According to PBEsol ΔSCF on HSE06 geometries, a Si atom (bonded to 2 Si at 2.34 to 2.36 Å and 1 Ge at 2.49 Å; 2.1 Å from the defect's centre; 7.8 Å into the Si0.75Ge0.25 from the interface) at a Si vacancy (charge -1; spin moment 1 μB; 8.9 Å into the Si0.75Ge0.25 from the interface) in a stack of SiO₂/strained-Si₀.₇₅Ge₀.₂₅(001) (in-plane lattice constant of Si) (remark: atoms' shifts narrowly missed their lab check; one small model of the interface; the alloy is an ordered stand-in; the frozen core made Si's shifts 12% too large in test molecules) has an initial-state component of the Si 2p binding-energy shift, referenced to the average peak position inside the pristine Si₀.₇₅Ge₀.₂₅ of -0.27 eV and a contribution of final-state effects to the silicon 2p XPS peak shift from the mean position inside the Si₀.₇₅Ge₀.₂₅ without the defect of -0.28 eV.